Calculated properties

Within r2SCAN, Sn4Pd3MgCa2 (P-4m2, No. 115) is found to have an energy width ΔE of the hyperbolic window of 0.00 eV and an average interband dielectric loss factor ε″ over the 800–2500 nm band of 29.